Simulation summary

| compound | space group | functional | result |
|---|---|---|---|
| TmNi₄Au | F-43m | r2SCAN meta-GGA | ε2 at 3 eV excluding the intraband (Drude) term 7.7; ε2 at 5 eV excluding the intraband (Drude) term 6.3 |
| MgPtGa | P6₃/mmc | r2SCAN meta-GGA | ε2 at 0.5 eV excluding the intraband (Drude) term 65; ε2 at 0.75 eV excluding the intraband (Drude) term 55; ε2 at 1 eV excluding the intraband (Drude) term 30; ε2 at 1.25 eV excluding the intraband (Drude) term 20; ε2 at 1.5 eV excluding the intraband (Drude) term 19; ε2 at 2 eV excluding the intraband (Drude) term 9.2 |
| GdCr₂Si₂ | I4/mmm | r2SCAN meta-GGA | ε2 at 3 eV excluding the intraband (Drude) term 17; ε2 at 5 eV excluding the intraband (Drude) term 7.6 |
| KAu₃Si₂ | C2/m | r2SCAN meta-GGA | ε2 at 3 eV excluding the intraband (Drude) term 13; ε2 at 5 eV excluding the intraband (Drude) term 6.6 |
| PdPtGe₂ | Pmc2₁ | r2SCAN meta-GGA | ε2 at 3 eV excluding the intraband (Drude) term 15; ε2 at 5 eV excluding the intraband (Drude) term 10 |
| NbVRh₆ | P4/mmm | r2SCAN meta-GGA | ε2 at 0.5 eV excluding the intraband (Drude) term 26; ε2 at 0.75 eV excluding the intraband (Drude) term 49; ε2 at 1 eV excluding the intraband (Drude) term 65; ε2 at 1.25 eV excluding the intraband (Drude) term 64; ε2 at 1.5 eV excluding the intraband (Drude) term 64; ε2 at 2 eV excluding the intraband (Drude) term 53 |
| BaMg₃Ga | P2₁/m | r2SCAN meta-GGA | ε2 at 0.5 eV excluding the intraband (Drude) term 59; ε2 at 0.75 eV excluding the intraband (Drude) term 40; ε2 at 1 eV excluding the intraband (Drude) term 31; ε2 at 1.25 eV excluding the intraband (Drude) term 27; ε2 at 1.5 eV excluding the intraband (Drude) term 25; ε2 at 2 eV excluding the intraband (Drude) term 27 |
| MgInBi | F-43m | r2SCAN+rVV10 | ε2 at 3 eV excluding the intraband (Drude) term 5.1; ε2 at 5 eV excluding the intraband (Drude) term 5.8 |